Simulation summary

[ωB97M-V//r2SCAN+rVV10] (110) MgF₂, reaction Mg* + PMe3(g) → Mg(PMe3)* at a top Mg atom (originally bonded to 5 F), in-plane supercell area: 1.58 nm2 (remark: not checked against measurements): reaction energy for uptake of the ligand = -1.36 eV
[RPBE//r2SCAN+rVV10] fluorine-passivated wurtzite ZnO(101̄0) with 11.9 fluorine atoms per nm², reaction Zn(C2H5)* + F* + C2H6(g) → Zn(C2H5)2* + HF(g) at a top Zn atom (originally bonded to 4 F and 1 O), in-plane supercell area: 1.34 nm2 (remark: not checked against measurements; a state may be metastable; the surface is metastable, as it has a lower form): reaction energy for uptake of the ligand = 1.62 eV
[ωB97M-V//r2SCAN+rVV10] (011̄2) InF₃, reaction In* + F* + Zn(C2H5)2(g) → In(C2H5)* + ZnF(C2H5)(g) at a top In atom (originally bonded to 6 F), in-plane supercell area: 1.17 nm2 (remark: not checked against measurements; a state may be metastable): reaction energy for uptake of the ligand = 0.23 eV
[ωB97M-V//r2SCAN+rVV10] bare alpha-Al₂O₃(0001), reaction AlCl3(CO)* + CO(g) → AlCl3(CO)2* at a top Al atom (originally bonded to 3 O), in-plane supercell area: 1.37 nm2 (remark: not checked against measurements; a state may be metastable; the last uptake includes an O atom's return to its site): reaction energy for uptake of the ligand = 0.09 eV
[rev-vdW-DF2//r2SCAN+rVV10] (101̄4) NiCl₂, reaction Ni* + CNCH3(g) → Ni(CNCH3)* at a top Ni atom (originally bonded to 5 Cl), in-plane supercell area: 1.44 nm2 (remark: not checked against measurements): reaction energy for uptake of the ligand = -1.17 eV
[rev-vdW-DF2//r2SCAN+rVV10] (100) HfF₄, reaction Hf(HCOO)3* + F* + HCOOH(g) → Hf(HCOO)4* + HF(g) at a top Hf atom (originally bonded to 6 F), in-plane supercell area: 1.52 nm2 (remark: not checked against measurements; a state may be metastable): reaction energy for uptake of the ligand = 0.72 eV
[r2SCAN+rVV10] β-ZrF₄(1̄11) slab, reaction Zr(HCOO)* + F* + HCOOH(g) → Zr(HCOO)2* + HF(g) at a top Zr atom (originally bonded to 6 F), in-plane supercell area: 1.80 nm2 (remark: not checked against measurements): reaction energy for uptake of the ligand = 0.02 eV
[r2SCAN+rVV10] Co(0001) + adatom, reaction Co(acac)* + Hacac(g) → Co(acac)2* + 0.5 H2(g) at the added Co atom (originally bonded to 3 Co), in-plane supercell area: 1.31 nm2 (remark: not checked against measurements; a state may be metastable; crowded by its periodic images): reaction energy for uptake of the ligand = -1.94 eV
[RPBE//r2SCAN+rVV10] alpha-AlF₃ (011̄2) slab with one surplus AlF₃ formula unit on the surface, reaction Al* + F* + HNMe2(g) → Al(NMe2)* + HF(g) at the added Al atom (originally bonded to 5 F), in-plane supercell area: 1.92 nm2 (remark: not checked against measurements): reaction energy for uptake of the ligand = 0.93 eV
[HSE06-D3(BJ)//r2SCAN+rVV10] amorphous HfOF2, reaction Hf* + F* + CH4(g) → Hf(CH3)* + HF(g) at a top Hf atom (originally bonded to 6 F), 1.39 nm² cell (remark: not checked against measurements; one site of one small amorphous model): reaction energy for uptake of the ligand = 2.26 eV
[ωB97M-V//r2SCAN+rVV10] (010) surface of fluorinated β-Ga₂O₃, 11.6 F atoms/nm², reaction GaCl2* + F* + HCl(g) → GaCl3* + HF(g) at a top Ga atom (originally bonded to 3 F and 2 O), in-plane supercell area: 1.37 nm2 (remark: not checked against measurements; a state may be metastable; the surface is metastable, as it has a lower form): reaction energy for uptake of the ligand = 0.56 eV
[r2SCAN+rVV10] (001) SnF₄, reaction Sn(CH3)* + F* + CH4(g) → Sn(CH3)2* + HF(g) at a top Sn atom (originally bonded to 6 F), in-plane supercell area: 1.65 nm2 (remark: not checked against measurements; a state may be metastable): reaction energy for uptake of the ligand = 1.97 eV
[r2SCAN+rVV10] F-covered bixbyite In₂O₃(111) with 3.4 F atoms per nm², reaction InBr2* + F* + SiBr4(g) → InBr3* + SiFBr3(g) at a top In atom (originally bonded to 3 O and 3 F), in-plane supercell area: 1.78 nm2 (remark: not checked against measurements; a state may be metastable): reaction energy for uptake of the ligand = -0.94 eV
[r2SCAN+rVV10] amorphous HfO₂ (6.7 F nm⁻²), reaction Hf(OCH3)3* + F* + CH3OH(g) → Hf(OCH3)4* + HF(g) at a top Hf atom (originally bonded to 5 F and 1 O), in-plane supercell area: 1.19 nm2 (remark: not checked against measurements; one patch of a glass that a learned potential made; the surface is metastable, as it has a lower form): reaction energy for uptake of the ligand = 0.33 eV
[RPBE//r2SCAN+rVV10] pristine bixbyite Sc₂O₃(111) surface, reaction Sc* + Hacac(g) → Sc(acac)* + H* (on O) at a top Sc atom (originally bonded to 5 O), in-plane supercell area: 1.67 nm2 (remark: not checked against measurements; a state may be metastable): reaction energy for uptake of the ligand = -1.00 eV
[rev-vdW-DF2//r2SCAN+rVV10] F-terminated m-ZrO₂(1̄11) (18.0 F nm⁻²), reaction Zr(C2H5)2* + F* + C2H6(g) → Zr(C2H5)3* + HF(g) at a top Zr atom (originally bonded to already come out onto the surface, 6.4 Å from its site, and has 6 F), after surface restructuring, in a cell of 1.33 nm² (remark: not checked against measurements; includes a rearrangement of the surface; the surface has many rebuilt forms, and lower ones may exist; the surface is metastable, as it has a lower form): reaction energy for uptake of the ligand = 2.64 eV
[RPBE//r2SCAN+rVV10] GaF₃(011̄2) with one added GaF₃ unit, reaction Ga(acac)* + F* + Sn(acac)2(g) → Ga(acac)2* + SnF(acac)(g) at the added Ga atom (originally bonded to 6 F), in-plane supercell area: 2.01 nm2 (remark: not checked against measurements; a state may be metastable): reaction energy for uptake of the ligand = -1.20 eV
[HSE06-D3(BJ)//r2SCAN+rVV10] (101̄4) MgCl₂, reaction Mg(C2H5)* + Cl* + C2H6(g) → Mg(C2H5)2* + HCl(g) at a top Mg atom (originally bonded to 5 Cl), in-plane supercell area: 1.56 nm2 (remark: not checked against measurements): reaction energy for uptake of the ligand = 2.92 eV
[RPBE//r2SCAN+rVV10] Cu(111) with an adatom, reaction CuCl2* + N2H4(g) → CuCl2(N2H4)* at the added Cu atom (originally bonded to 3 Cu), 1.37 nm² cell (remark: not checked against measurements): reaction energy for uptake of the ligand = -0.22 eV
[HSE06-D3(BJ)//r2SCAN+rVV10] (111) SrF₂, reaction Sr* + F* + H(Me2amd)(g) → Sr(Me2amd)* + HF(g) (Me2amd = N,N'-dimethylacetamidinate) at a top Sr atom (originally bonded to 7 F), in-plane supercell area: 1.29 nm2 (remark: not checked against measurements): reaction energy for uptake of the ligand = 1.21 eV
[RPBE//r2SCAN+rVV10] (101̄0) LaCl₃, reaction LaH2* + Cl* + H2(g) → LaH3* + HCl(g) at a top La atom (originally bonded to 8 Cl), in-plane supercell area: 1.96 nm2 (remark: not checked against measurements): reaction energy for uptake of the ligand = 1.64 eV
[ωB97M-V//r2SCAN+rVV10] α-cristobalite SiO₂(101) slab with a surface concentration of 4.9 F atoms per nm², reaction Si* + F* + C2H6(g) → Si(C2H5)* + HF(g) at a top Si atom (originally bonded to 3 O and 1 F), in-plane supercell area: 1.63 nm2 (remark: not checked against measurements): reaction energy for uptake of the ligand = 1.33 eV
[r2SCAN+rVV10] amorphous HfF₄, reaction Hf* + pyridine(g) → Hf(py)* (py = pyridine) at a top Hf atom (originally bonded to 6 F), in-plane supercell area: 1.39 nm2 (remark: not checked against measurements; one site of one small amorphous model): reaction energy for uptake of the ligand = -1.85 eV
[RPBE//r2SCAN+rVV10] clean monoclinic ZrO₂(1̄11) surface, reaction Zr* + HCOOH(g) → Zr(HCOO)* + H* (on O) at a top Zr atom (originally bonded to 6 O), in-plane supercell area: 1.33 nm2 (remark: not checked against measurements): reaction energy for uptake of the ligand = -1.47 eV